Relaxed structures from a DFT study of P substituting for Al at the coincidence interface of RuAl(110) with N-terminated TiN(111)

They can include metastable forms and reference structures, such as a clean host or a free molecule. Learned potentials proposed many of the starting structures, and made any amorphous part.

A slab (Al77N84PRu78Ti63), relaxed in r2SCAN with the first 68 atoms held:
303
Lattice="-2.9827 8.4365 0 -17.8964 -4.2182 0 0 0 32.23" pbc="T T F"
Ti -1.321 0.802 12.336
Ti -6.276 -0.769 12.412
Ti -9.238 -0.168 12.442
Ti -15.205 1.019 12.412
Ti -4.257 1.421 12.355
Ti -18.213 1.636 12.414
Ti -8.235 4.855 12.425
Ti -11.225 5.445 12.398
Ti -3.301 6.458 12.401
Ti -11.24 -2.417 12.469
Ti -17.233 -1.185 12.519
Ti -12.188 0.432 12.473
Ti -7.21 2.055 12.483
Ti -10.185 2.658 12.524
Ti -13.209 3.204 12.53
Ti -16.2 3.789 12.487
Ti -5.223 4.242 12.515
Ti -19.212 4.401 12.464
Ti -6.272 7.06 12.455
Ti -14.247 -1.791 12.582
Ti -2.273 3.633 12.556
N -3.921 3.05 13.396
N -17.866 3.3 13.392
N -6.909 3.782 13.394
N -1.998 5.39 13.387
N -2.969 8.17 13.4
N -2.942 0.342 13.499
N -0.981 2.365 13.473
N -14.887 2.618 13.476
N -9.933 4.431 13.505
N -4.916 5.973 13.455
N -12.853 -2.908 13.636
N -15.898 -2.361 13.563
N -10.828 -0.698 13.597
N -16.986 0.495 13.564
N -5.899 0.877 13.577
N -8.864 1.602 13.601
N -11.845 2.06 13.577
N -12.892 4.904 13.593
N -7.933 -1.406 13.687
N -13.88 -0.031 13.684
N -7.905 6.545 13.69
Ru -12.301 -0.96 15.003
Ru -15.267 -0.964 15.062
Ru -9.402 -0.799 15.101
Ru -6.415 -0.804 15.058
Al -1.974 1.276 15.077
Ru -9.4 3.31 15.141
Ru -12.399 3.364 15.148
Al -10.833 5.459 15.139
Al -16.813 -3.007 15.232
Ru -18.279 -0.886 15.155
Al -13.861 1.266 15.199
Al -10.934 1.277 15.225
Ru -6.46 3.392 15.242
Ru -6.472 7.604 15.171
Al -13.825 -3.034 15.338
Al -16.813 1.253 15.299
Al -7.927 1.266 15.298
Al -4.974 1.277 15.258
Ru -18.278 3.332 15.291
Ru -3.528 3.348 15.3
Ru -15.349 3.351 15.258
Al -13.794 5.417 15.286
Al -1.943 5.439 15.27
Al -7.901 5.463 15.307
Al -4.966 5.511 15.307
Ru -3.383 7.598 15.253
N -15.862 -2.291 6.54
N -7.933 -1.292 6.541
N -2.956 0.321 6.5
N -16.857 0.519 6.537
N -5.948 0.921 6.52
N -8.926 1.519 6.55
N -0.954 2.533 6.512
N -3.948 3.134 6.51
N -17.85 3.335 6.534
N -6.938 3.729 6.523
N -9.92 4.326 6.541
N -1.95 5.342 6.513
N -4.942 5.941 6.506
N -7.933 6.54 6.518
N -2.943 8.158 6.506
N -12.888 -2.898 6.559
N -10.907 -0.689 6.56
N -13.879 -0.087 6.559
N -11.898 2.117 6.564
N -14.872 2.725 6.558
N -12.898 4.932 6.558
Ti -2.617 2.022 7.247
Ti -4.607 7.644 7.237
Ti -14.542 -3.407 7.305
Ti -17.524 -2.799 7.264
Ti -9.581 -1.805 7.302
Ti -12.555 -1.2 7.317
Ti -15.535 -0.594 7.3
Ti -4.616 -0.191 7.252
Ti -18.522 0.013 7.269
Ti -7.596 0.407 7.294
Ti -10.57 1.007 7.322
Ti -13.549 1.609 7.317
Ti -16.532 2.217 7.29
Ti -5.604 2.622 7.268
Ti -19.516 2.823 7.255
Ti -8.589 3.219 7.293
Ti -11.571 3.818 7.309
Ti -14.55 4.423 7.317
Ti -3.614 4.832 7.263
Ti -6.6 5.428 7.265
Ti -9.584 6.028 7.278
N -17.191 -1.181 8.83
N -6.275 -0.77 8.814
N -9.256 -0.168 8.844
N -1.297 0.831 8.792
N -4.285 1.434 8.798
N -18.181 1.627 8.824
N -7.264 2.037 8.829
N -2.278 3.647 8.799
N -16.195 3.843 8.845
N -5.276 4.248 8.796
N -19.182 4.446 8.815
N -8.261 4.843 8.814
N -11.241 5.444 8.837
N -3.276 6.45 8.797
N -6.273 7.054 8.796
N -11.236 -2.387 8.858
N -14.208 -1.79 8.858
N -12.23 0.42 8.861
N -15.201 1.017 8.852
N -10.243 2.635 8.852
N -13.215 3.235 8.858
Ti -2.968 0.286 9.872
Ti -16.839 0.49 9.937
Ti -5.959 0.901 9.931
Ti -0.97 2.51 9.912
Ti -3.957 3.106 9.932
Ti -17.835 3.295 9.937
Ti -9.91 4.327 9.944
Ti -1.953 5.313 9.923
Ti -4.971 5.923 9.925
Ti -7.962 6.531 9.937
Ti -2.923 8.119 9.873
Ti -12.879 -2.907 9.996
Ti -15.857 -2.312 9.978
Ti -7.938 -1.311 9.962
Ti -10.869 -0.714 9.985
Ti -13.839 -0.125 9.98
Ti -8.911 1.514 9.996
Ti -11.892 2.108 9.993
Ti -14.867 2.703 9.97
Ti -6.926 3.719 9.95
Ti -12.897 4.932 9.97
N -17.524 -2.856 11.131
N -2.616 1.968 11.119
N -19.529 2.788 11.119
N -3.614 4.775 11.133
N -6.596 5.405 11.148
N -4.628 7.59 11.108
N -9.574 -1.838 11.206
N -12.56 -1.253 11.249
N -15.541 -0.675 11.231
N -4.615 -0.252 11.157
N -18.524 -0.066 11.171
N -7.584 0.371 11.21
N -10.566 0.978 11.226
N -13.549 1.544 11.211
N -16.536 2.159 11.172
N -5.601 2.583 11.156
N -8.591 3.196 11.189
N -11.568 3.767 11.205
N -14.531 4.357 11.218
N -17.511 4.993 11.195
N -9.571 6.003 11.164
Ru -12.37 1.202 17.23
Ru -0.471 1.226 17.235
Ru -3.414 1.257 17.249
Ru -9.418 5.463 17.227
Ru -15.367 -2.994 17.287
Al -16.831 -0.889 17.312
Al -13.867 -0.893 17.305
Al -10.889 -0.876 17.329
Al -7.87 -0.871 17.342
Al -4.927 -0.865 17.341
Ru -18.329 1.229 17.276
Ru -15.32 1.199 17.252
Ru -9.407 1.203 17.28
Ru -6.419 1.23 17.292
Al -13.825 3.341 17.312
Al -10.877 3.333 17.274
Al -7.933 3.337 17.34
Al -1.893 3.348 17.334
Ru -3.436 5.447 17.285
Ru -15.323 5.472 17.3
Ru -12.342 5.482 17.255
Ru -6.436 5.46 17.317
Al -4.968 7.562 17.326
Al -19.857 3.336 17.374
Al -16.818 3.339 17.386
Al -4.947 3.351 17.416
Al -16.866 -2.991 19.392
Al -13.86 -2.99 19.412
Ru -18.333 -0.88 19.416
Ru -15.354 -0.882 19.404
Ru -12.381 -0.87 19.408
Ru -9.383 -0.873 19.422
Ru -6.409 -0.875 19.426
Al -16.837 1.234 19.392
Al -13.846 1.231 19.405
Al -10.89 1.226 19.412
Al -7.919 1.228 19.427
Al -4.905 1.236 19.401
Al -1.937 1.233 19.391
Ru -18.341 3.345 19.434
Ru -15.334 3.341 19.419
Ru -12.366 3.328 19.385
Ru -9.401 3.327 19.398
Ru -6.432 3.333 19.446
Ru -3.414 3.339 19.438
Al -13.84 5.449 19.412
Al -10.878 5.449 19.404
Al -7.928 5.447 19.407
Al -4.924 5.444 19.418
Al -1.932 5.453 19.411
Ru -6.414 7.562 19.426
Ru -3.444 7.562 19.426
Ru -15.357 -2.992 21.524
Al -16.84 -0.882 21.523
Al -13.858 -0.88 21.52
Al -10.885 -0.939 21.462
Al -7.91 -0.873 21.531
Al -4.921 -0.872 21.533
Ru -18.331 1.228 21.526
Ru -15.347 1.225 21.509
Ru -6.415 1.231 21.52
Ru -3.426 1.235 21.532
Ru -0.445 1.23 21.525
Al -19.835 3.335 21.523
Al -16.838 3.332 21.517
Al -13.844 3.328 21.515
Al -7.926 3.334 21.53
Al -4.922 3.34 21.528
Al -1.928 3.342 21.531
Al -10.885 3.393 21.455
Ru -15.353 5.441 21.534
Ru -12.37 5.446 21.543
Ru -6.42 5.448 21.53
Ru -3.429 5.447 21.531
Ru -9.393 5.453 21.539
Al -4.923 7.558 21.532
Ru -12.316 1.226 21.605
Ru -9.453 1.227 21.61
Al -16.851 -2.993 23.631
Al -13.853 -2.975 23.621
Ru -18.333 -0.879 23.618
Ru -15.348 -0.897 23.617
Ru -6.42 -0.896 23.624
Ru -12.319 -0.812 23.606
Ru -9.447 -0.81 23.613
Al -16.833 1.229 23.633
Al -13.957 1.227 23.619
P -10.886 1.227 23.578
Al -7.81 1.229 23.625
Al -4.929 1.228 23.641
Al -1.933 1.229 23.635
Ru -18.333 3.339 23.612
Ru -12.32 3.266 23.608
Ru -9.453 3.266 23.61
Ru -3.43 3.337 23.621
Ru -15.343 3.354 23.612
Ru -6.42 3.352 23.622
Al -13.85 5.444 23.638
Al -10.897 5.449 23.643
Al -7.916 5.433 23.632
Al -1.932 5.446 23.628
Al -4.919 5.451 23.635
Ru -6.413 7.557 23.621
Ru -3.425 7.556 23.621
Ru -12.27 1.232 25.573
Ru -9.5 1.222 25.575
Ru -15.342 -2.987 25.714
Al -16.841 -0.882 25.705
Al -13.836 -0.861 25.689
Al -7.925 -0.867 25.706
Al -4.911 -0.863 25.704
Ru -18.339 1.224 25.718
Ru -15.343 1.228 25.739
Ru -6.421 1.232 25.745
Ru -3.423 1.234 25.725
Ru -0.445 1.226 25.729
Al -19.823 3.343 25.701
Al -16.853 3.318 25.694
Al -13.842 3.326 25.698
Al -7.933 3.317 25.694
Al -4.922 3.34 25.707
Al -1.932 3.338 25.699
Ru -15.38 5.424 25.714
Ru -12.376 5.448 25.724
Ru -6.423 5.438 25.722
Ru -3.421 5.447 25.725
Ru -9.374 5.467 25.723
Al -4.922 7.548 25.706
Al -10.904 -0.982 25.763
Al -10.87 3.438 25.764
